Simulation summary

Compound	Symmetry	System	Method	Remark	Result
the aqueous reaction H4F2N2Si2 (SMILES F[Si]1(F)N[SiH2]N1) + H3PO4 → SiF2(NHSiH2NH2)(OP(O)(OH)2)	-	undissociated molecules at 1 mol/L in pure water, no explicit solvent	LC-ωPBE-D3(BJ)/SMD//B3LYP-D4	checked against only a few measurements	Δ_rG(25 °C) -116.6 kJ/mol
hydroxylated α-Al2O3(0001), with 15.3 bridging OH per nm²	-	reaction O-H* + O-Zn(OH)* → (O)2Zn* + H2O (condensation; following O-H* + ZnMe2 → O-ZnMe* + CH4 and then O-ZnMe* + H2O → O-Zn(OH)* + CH4; the grafted Zn is bonded to one O and two OH of the surface), 1.37 nm² cell	r²SCAN+rVV10	not checked against measurements; the path ends above the lowest product, and the step's own rise may be far lower	maximum rise in energy from any state to a later one on the full reaction and desorption profile 2.34 eV
amorphous InGaZnO4 with 6.9 OH per nm²	-	O atom (in C3H10NOSn; bonded to H and Sn, and to Ga of the surface) of the adsorbed product of the step O-SnMe(NMe2)2* + H2O → O-SnMe(NMe2)(OH)* + HNMe2 (earlier: SnMe(NMe2)3 binds at O-H and loses NMe2 as HNMe2), coverage 0.86 per nm²	HSE06 ΔSCF on r²SCAN+rVV10 geometries	its lab check passed, but had no case like this; one small patch, and a learned potential made the glass; the surface is metastable, as it has a lower form; the product may have lower forms	O 1s core ionization energy (relative to the vacuum level of the surface with no adsorbate, calibrated using one experimental peak) 536.43 eV; XPS chemical shift of O 1s from the substrate component 1.89 eV
the gas-phase protolysis GeCl4 + PH3 → GeCl3PH2 + HCl	-	-	ωB97X-D3(BJ)	-	activation entropy at 298 K and 1 bar relative to the separated reactants on the singlet surface -128.5 J/(mol K); ΔE_ZPE (singlet TS minus separated reactants) 1.6 kJ/mol
an SnS-type monolayer of Pb2STe (Pb and S above, Pb and Te below)	-	uniform polarization reversal at fixed lattice, s is the path length over all atoms	r²SCAN+rVV10	not checked against measurements	polar displacement of the metal atoms along the armchair direction at s = 0.82 Å -0.19 Å; polar displacement of the metal atoms along the armchair direction at s = 0.92 Å -0.25 Å; polar displacement of the metal atoms along the armchair direction at s = 1.05 Å -0.28 Å
amorphous In-Zn-O with In:Zn = 2:1	-	H atom (of a hydroxyl; nearest O at 0.990 and 1.79 Å; its O has Zn at 1.98 Å (which has 4 O), Zn at 2.22 Å (5 O), In at 2.28 Å (6 O)) at interstitial H (charge -1; as a hydroxyl; nearest metals Zn at 2.1 Å, Zn at 2.4 Å, In at 2.7 Å, In at 2.8 Å and In at 2.9 Å)	HSE06 on r²SCAN geometries	such values missed their lab check, which had only other elements; a learned potential made the glass; it may ionize in a larger cell; metals trap two of the electrons, and in HSE06 such forms are almost never as stable as charge +1	²H quadrupole coupling constant C_Q 0.228 MHz; asymmetry η_Q of the quadrupole coupling tensor 0.07
CuAu-type In0.5Ga0.5As	-	substitutional Re impurity at the Ga site, In and Ga in alternate (001) planes (the real alloy is mostly random), charge 0, atom: As with 1 Re at 2.40 Å, 1 Ga at 2.51 Å and 2 In at 2.65 Å, 2.4 Å from the defect	HSE06 ΔSCF on r²SCAN geometries	such values missed their lab check; one k-point can split like atoms by about 0.3 eV	E_B(As 3d) − E_B(As 3d, perfect crystal) -0.07 eV
glassy Hf2Si2O5N2	-	reaction Si-N + HCl → Si-Cl + H-N of one molecule with one Si-N bond, at one 1.75 Å bond picked for a low transition state, with the attacked Si bonded to 2 O and 2 N, and the leaving N to 3 Si at angles of 110° and 120° to the bond	r²SCAN+rVV10	this method missed its lab check on reaction energies; a learned potential made the glass; other bonds change too; the search is unsure in glasses with a metal; the attacked bond doesn't fully break	reaction free energy ΔG (T = 25 °C, p = 1 bar for each gas) 1.07 eV; reaction free energy ΔG (T = 400 °C, p = 1 bar for each gas) 1.68 eV; reaction free energy ΔG (T = 900 °C, p = 1 bar for each gas) 2.48 eV
amorphous oxide with a metal composition of In:Ga:Zn = 2:3:1	-	Ga atom (neighbours O at 1.85, 1.86 and 1.87 Å; H at 1.62 Å; nearest metal Ga at 3.05 Å; 1.62 Å from the defect) at an O vacancy holding one H (charge +1; as H on metal; the missing O was bonded to 2 In and 2 Ga; nearest metals Ga at 1.9 Å, Ga at 2.2 Å, In at 2.4 Å, In at 2.4 Å and Zn at 3.5 Å)	HSE06 ΔSCF on r²SCAN geometries	not checked against measurements; a learned potential made the glass; without the cell's charged background, about 0.2 eV higher per unit of positive charge	Ga 2p XPS binding energy shift vs. the mean over Ga atoms in the defect-free film 0.68 eV
baddeleyite-type HfO2	-	Mg–Si defect pair (Mg(Hf)–Si(Hf)), in its lowest form at each charge	r²SCAN	not checked against measurements	lowest principal elastic dipole moment at charge -2 and E_F = E_v (positive sign: defect expands the lattice) -9.9 eV; middle of the three eigenvalues of the elastic dipole P, charge state q = -2, Fermi level pinned at the VBM, P > 0 for expansion 1.3 eV; largest eigenvalue of the defect force-dipole tensor at charge -2, with the Fermi level at the valence band edge (positive when the defect expands the lattice) 9.2 eV
TS of the oxidative addition Pt(CH3)2(g) + PH3(g) → PtH(CH3)2(PH2)(g)	-	triplet path	ωB97X-D3(BJ)	-	imaginary frequency magnitude 156 1/cm; total Hirshfeld charge of the reactant 1 fragment -0.04 e; fragment spin population of reactant 1 1.77
surface step MoO2Br2* + H* → MoO2Br* + HBr* on the Si-terminated (112) surface of tetragonal MoSi2 with 7.3 pre-adsorbed H per nm²	-	1.24 nm² cell	rev-vdW-DF2	this method missed its lab check on clean surfaces' barriers; the surface itself rearranges; the layer rearranges into a higher form than its reference, and a lower one may exist	transition-state energy relative to the separately adsorbed reactants 1.40 eV
monoclinic ordered Sc0.125Al0.875N	Cm, monoclinic	substitutional Ba impurity at the Al site, an ordered alloy, on the 2a site with 4 N neighbours at a mean 1.91 Å	DD-RSH-CAM	a lower state may be missing; this method missed its lab check	ε(3+/2+) − E_v 0.62 eV; E_c − ε(3+/2+) 5.39 eV; ε(2+/1+) − E_v 1.15 eV; E_c − ε(2+/1+) 4.85 eV; ε(1+/0) − E_v 1.46 eV; E_c − ε(1+/0) 4.54 eV
amorphous Ga-Zn-O with Ga:Zn = 1:5	-	Zn atom (neighbours O at 1.90, 1.92 and 2.00 Å; H at 1.69 Å; nearest metal Zn at 2.77 Å; 1.69 Å from the defect) at interstitial H (charge -1; as H on metal; nearest metals Zn at 1.7 Å, Ga at 1.8 Å, Zn at 2.2 Å, Zn at 3.0 Å and Zn at 3.1 Å)	LAK ΔSCF on r²SCAN geometries	not checked against measurements; a learned potential made the glass; usually not the lowest form at this charge; without the cell's charged background, about 0.2 eV higher per unit of positive charge	Zn 2p XPS binding energy shift vs. the mean over Zn atoms in the defect-free film -0.26 eV
amorphous In-Ga-O with In:Ga = 1:1	-	Ga atom (bonded to 5 O; 3.05 Å from the defect) at an O vacancy holding two H (charge +2; as one H on metal and a hydroxyl; the missing O was bonded to 3 Ga; nearest metals Ga at 1.9 Å, Ga at 2.0 Å, Ga at 2.4 Å, In at 3.3 Å and Ga at 3.3 Å)	r²SCAN	not checked against measurements; a learned potential made the glass; without the cell's charged background, about 0.2 eV higher per unit of positive charge; with the core hole its sign may differ	ΔE_B(Ga 1s, initial state) with respect to the pristine-film Ga average -0.02 eV; initial-state chemical shift of the Ga 1s XPS binding energy from the same atom's defect-free value 0.08 eV
amorphous oxide with a metal composition of In:Ga:Zn = 4:2:3	-	In atom (bonded to 6 O; 3.75 Å from the defect) at interstitial H (charge +1; as a hydroxyl; nearest metals In at 2.6 Å, In at 2.7 Å, In at 2.8 Å, In at 2.9 Å and Ga at 3.1 Å)	r²SCAN	such values missed their lab check, which had only other elements; a learned potential made the glass	C_Q (e²qQ/h) of ¹¹⁵In 221 MHz; asymmetry η_Q of the quadrupole coupling tensor 0.30
cleavage of the Si–Cl bond in Si(SiH3)3–Cl (a cluster model of halogen-etched silicon) by H3PO4 in aqueous solution	-	3 further explicit waters, etchant at 1 mol/L, associative path	r²SCAN-D4/SMD//B3LYP-D4	this method missed its lab check; the change with temperature is unreliable; rough, as its top isn't a saddle	log₁₀(k_TST/s⁻¹) per bond (80 °C, [etchant] = 1 M) 3.9; log₁₀(k_TST/s⁻¹) per bond (160 °C, [etchant] = 1 M) 3.5
hexagonal Si2Ta	P6_222, hexagonal	S hopping between interstitial positions, at rest S takes a site of Si and pushes that atom out, in the fastest direction, along [001], under 1 bar each of H2S and H2, as if the solution stayed dilute and no compound formed	PBEsol + harmonic transition-state theory on rescaled r²SCAN geometries and vibrations	not checked against measurements; one saddle of the network is mostly a move of host atoms, with an assumed prefactor; reaching this path from the most stable site may cost more	base-10 logarithm of the permeability in atoms per meter per second at 100 °C -57.7; base-10 logarithm of the permeability in atoms per meter per second at 400 °C -23.4; base-10 logarithm of the permeability in atoms per meter per second at 800 °C -7.4
(01-12) GaF3 with one additional GaF3 unit	-	reaction Ga(C2H5)3* → Ga(C2H5)3(g) at the added Ga atom (originally bonded to 6 F), 2.01 nm² cell	r²SCAN+rVV10	not checked against measurements; a state may be metastable	E_des(etch product) 2.41 eV
AlN in the NaCl (B1) structure containing 16.7% beryllium and 16.7% zirconium on the metal sites	-	stress-free, one quasi-random Al32Be8Zr8N48 cell	r²SCAN+rVV10	-	mean Bader charge on Al atoms 2.53 e; mean Bader charge on Zr atoms 2.36 e; mean Bader charge on Be atoms 1.74 e; mean Bader charge on N atoms -2.37 e
Si(100)-(2×1):Cl with one Cl per dimer Si atom	-	one impact of a neutral 75 eV Ar atom, incident along the normal, aimed at a point 0.1 Å from the highest atom, which is Cl, on a line that passes 0.10 Å from Cl 1.9 Å above the top and 0.67 Å from Si at the top, slab at 0 K, depths below the host's highest atom, negative above it	r²SCAN molecular dynamics	one trajectory, not a mean	projectile KE after 37.2 fs 0.83 eV; projectile KE after 69.6 fs 0.67 eV; projectile KE after 152.2 fs 0.36 eV; projectile KE after 236.2 fs 0.30 eV; projectile KE after 278.2 fs 0.32 eV; projectile KE after 362.2 fs 0.44 eV
α-quartz SiO2(10-10) with 7.6 vicinal OH/nm²	-	Cl atom (bonded to Hf; 2.3 Å above the adsorbate-free surface's top heavy atom; one of 3 alike) of intact adsorbed HfCl4, coverage 0.76 per nm²	r²SCAN ΔSCF on r²SCAN+rVV10 geometries	its lab check passed, but had no case like this	Cl 2p3/2 core ionization energy (relative to the vacuum level of the surface with no adsorbate, calibrated using one experimental peak) 204.96 eV
hexagonal La2O3	P-3m1	Si on La's site next to Sr on La's site, charge +1, spin 1/2, about C1 symmetry, nucleus: La with 7 O at 2.34 to 2.77 Å, 2.77 Å from the atom with the most spin	r²SCAN on HSE06 geometries	a lower, rearranged state exists; the isotropic part lacks core polarization	isotropic HFCC for lanthanum-139 -14.4 MHz; ¹³⁹La dipolar hyperfine term A_dip (A∥ = A_iso + 2A_dip) -1.16 MHz
4H-CSi	P6_3mc, hexagonal	defect pair of a substitutional vanadium impurity at the Si site and a C-site vacancy, 4H polytype, charge -2, spin 1/2, on the hexagonal site of C and the quasi-cubic site of Si, about Cs symmetry, nucleus: V with 3 C at 2.12 to 2.26 Å and 3 Si at 2.49 to 2.59 Å, part of the defect and with the most spin	PBEsol on HSE06 geometries	not checked against measurements	⁵¹V quadrupolar coupling constant 6.00 MHz